Calculated properties

## PtSn4 in Ccce, (001) plane strained biaxially by -2.4%
DFT-LDA results
density of states within about 0.2 eV of the Fermi level: 0.291 states/eV per atom
energy relative to the unstrained cell: 13.66 meV/atom
mean in-plane stress, positive in tension: -3.920 GPa

## rock-salt BiY
DFT (PBEsol) results
density of states within about 0.2 eV of the Fermi level: 0.153 states/eV per atom
mean Fermi velocity: 7.469 10⁵ m/s
shear modulus (Hill average): 32.53 GPa
Young's modulus (Hill average): 82.59 GPa
elastic constant C11: 146.6 GPa
elastic constant C12: 16.34 GPa

## CN2Nb4Si in C2/m, (001) plane strained biaxially by +1.5%
DFT-LDA results
density of states within about 0.2 eV of the Fermi level: 0.370 states/eV per atom
energy relative to the unstrained cell: 7.053 meV/atom
mean in-plane stress, positive in tension: 5.676 GPa

## 1T-PtSe2, under biaxial strain of +2.4% in the (0001) plane, other dimensions fixed
r2SCAN+rVV10 results
remark: doubtful: it relaxed to a cell whose proportions differ from the given one's by over 8%
density of states within about 0.2 eV of the Fermi level: 0.110 states/eV per atom
energy relative to the unstrained cell: 16.92 meV/atom
mean in-plane stress, positive in tension: 5.095 GPa